Calculated properties

Q: What does PBEsol on HSE06 geometries give for the complex formed by Al on the Hf site and Ti on the Hf site in HfZrO4 (HZO) in #7 (polar orthorhombic phase, Hf and Zr in alternate (001) planes, charge 0, spin 1/2, about C1 symmetry, nucleus: O with 1 Ti at 1.84 Å, 1 Zr at 2.26 Å and 1 Hf at 2.37 Å, 2.77 Å from the atom with the most spin) (remark: a lower, rearranged state exists)?
A: The ¹⁷O hyperfine coupling (Axx + Ayy + Azz)/3 is -5.07 MHz, the axial component of the ¹⁷O hyperfine tensor, (A∥ − A_iso)/2 is -7.49 MHz, the electric quadrupole interaction constant eQV_zz/h of O-17 is 1.54 MHz and the net spin within the atom's Voronoi cell is 0.047 electrons.

Q: What does DD-PBE0 on HSE06 geometries give for Nb on the Si site in zinc blende SiGe (an ordered alloy, charge 0, spin 1/2, about D2d symmetry, nucleus: Si with 4 Ge at 2.40 Å, 3.95 Å from the atom with the most spin, mean of 4 alike) (remark: the isotropic part lacks core polarization)?
A: The isotropic HFCC of ²⁹Si is -1.50 MHz and the anisotropic ²⁹Si hyperfine constant b (A∥ = a + 2b) is 0.38 MHz.

Q: What does PBE0-D3(BJ)/SMD//B3LYP-D4 give for the aqueous cleavage of the Si-N bond of Si(NH2)3-NH2 (a cluster model of silicon nitride) by water (no further explicit waters, etchant at 1 mol/L, associative path) (remark: this method missed its lab check; ωB97M-V's Si-N barriers are far below those from measured etch rates)?
A: The Gibbs free energy of activation ΔG‡ at 25 °C for the greatest climb from the reactants or any previously reached minimum is 97.4 kJ mol⁻¹ and the lg(k/s⁻¹) per bond from Eyring theory in pure H2O at 25 °C is -4.3.

Q: What does r²SCAN give for an H atom (neighbours Ga at 1.56 Å (which has 3 O), In at 2.24 Å (5 O); nearest O at 2.69 and 2.85 Å) at an O vacancy holding one H (charge -1; as H on metal; the missing O was bonded to 2 In and 1 Ga; nearest metals Ga at 1.9 Å, In at 2.3 Å, In at 2.5 Å, In at 3.6 Å and Ga at 3.7 Å) in amorphous In-Ga oxide (In:Ga = 1:1) (remark: such values missed their lab check, which had only other elements; a learned potential made the glass; it may ionize in a larger cell; metals trap two of the electrons, and in HSE06 such forms are almost never as stable as charge +1)?
A: The ²H quadrupolar coupling constant (C_Q) is 0.082 MHz and the ηQ is 0.10.